Calculated properties

## GaTi4Te8 in F-43m
r²SCAN+rVV10 results
Ga-site V$_{zz}$: -1.58 ×10²¹ V/m²
EFG asymmetry parameter η at the Ga site: 0.00
Ga quadrupolar coupling magnitude: 6.55 MHz
Ga NQR frequency ν$_{NQR}$ (highest line): 3.28 MHz
Ti-site V$_{zz}$: -2.64 ×10²¹ V/m²
EFG asymmetry parameter η at the Ti site: 0.70